{"compound": "amorphous Si:H at 10 at.% H concentration (cell composition H12Si108)", "system": "reaction Si-H + HBr → Si-Br + H2 of one molecule with one Si-H bond, at one 1.5 Å bond picked as typical, with the attacked Si bonded to H at 1.50, Si at 2.38, Si at 2.39 and Si at 2.41 Å, and the leaving H to 1 Si, with the molecule beside it, before it reacts", "method": "r²SCAN+rVV10", "remark": "a learned potential made the glass", "distance from the attacked Si to the leaving H [Å]": 1.55, "distance from the attacked Si to the molecule's Br [Å]": 3.30, "distance from the molecule's Br to the transferred H [Å]": 1.52, "distance from the leaving H to the transferred H [Å]": 1.22}
{"compound": "4H-silicon carbide", "space_group": "P63mc, #186", "system": "Sc–Si defect pair (Sc_Si–Si_C), 4H polytype, charge 0, spin 1/2, on the quasi-cubic site of C and the quasi-cubic site of Si, about C3v symmetry, nucleus: C with 4 Si at 1.87 to 1.90 Å, 3.22 Å from the atom with the most spin, mean of 3 alike", "method": "PBEsol on HSE06 geometries", "isotropic ¹³C hyperfine coupling a [MHz]": 10.2, "axial ¹³C hyperfine coupling b (A∥ = a + 2b) [MHz]": 3.48, "net spin on the atom (in its Voronoi cell) [electrons]": 0.034}